Computed values

Crystal, Space group, Method, Remark, Result
tetragonal Ga2SiTe, "I-42d, No. 122", r²SCAN+rVV10, -, atomic volume 25.5 Å³/atom
barytocalcite BaCa(CO3)2, -, Boltzmann equation in r²SCAN, -, "fraction of the phonon thermal conductivity carried by interband tunneling at 300 K (r2SCAN BTE) 30.44 %; ratio of maximum to minimum directional lattice thermal conductivity at 300 K from the Boltzmann transport equation with the r2SCAN functional 1.58; lowest principal lattice thermal conductivity at 300 K from the phonon Boltzmann equation with r2SCAN force constants 0.97 W/(m·K); mean relative phonon linewidth at 300 K (BTE, r2SCAN) 7.38 %; mean phonon thermal conductivity at 300 K calculated with the r2SCAN functional 1.28 W/(m·K)"
triclinic HgVO3, "P-1, No. 2", r²SCAN+rVV10, -, ΔHf -1.91 eV/atom
rhombohedral SrHf(BO3)2, "R-3, No. 148", G0W0 with the Bethe-Salpeter equation (from r²SCAN), "estimated for the indirect exciton, with the direct one at 7.04 eV", calculated optical band gap (G0W0-BSE) 6.92 eV